DFT results

We ran r²SCAN on Al2 Ge2 Sr3 (space group No. 71) (r2SCAN-optimized geometry with lattice parameters a < b < c) and found that its G/A (ballistic) across (111) is 0.220 ×10¹⁵ S/m².
When Mg (space group I4/mmm) is calculated with r²SCAN (remark: not checked against measurements; in this method it relaxed into a higher symmetry; the lattice has imaginary phonons at 295 K in one or more functionals), the G/A (ballistic) across (001) is 0.920 ×10¹⁵ S/m², the G/A (ballistic) across (100) is 0.921 ×10¹⁵ S/m², the G/A (ballistic) across (110) is 0.923 ×10¹⁵ S/m², the G/A (ballistic) across (101) is 0.921 ×10¹⁵ S/m², the G/A (ballistic) across (111) is 0.922 ×10¹⁵ S/m² and the mean ballistic G/A, averaged over all planes is 0.919 ×10¹⁵ S/m².
We ran HSE on ZrSn2 (space group Fddd) (r2SCAN structure, axes a < b < c) and found that its G/A (ballistic) across (001) is 0.370 ×10¹⁵ S/m², its G/A (ballistic) across (100) is 0.447 ×10¹⁵ S/m², its G/A (ballistic) across (010) is 0.388 ×10¹⁵ S/m², its G/A (ballistic) across (110) is 0.430 ×10¹⁵ S/m², its G/A (ballistic) across (101) is 0.423 ×10¹⁵ S/m² and its G/A (ballistic) across (011) is 0.411 ×10¹⁵ S/m².
We ran GGA-PBEsol on Au1 Si3 Sr1 (space group No. 107) (r2SCAN-relaxed structure) and found that its G/A (ballistic) across (001) is 0.196 ×10¹⁵ S/m², its G/A (ballistic) across (100) is 0.500 ×10¹⁵ S/m², its G/A (ballistic) across (110) is 0.518 ×10¹⁵ S/m², its G/A (ballistic) across (101) is 0.469 ×10¹⁵ S/m² and its G/A (ballistic) across (111) is 0.499 ×10¹⁵ S/m².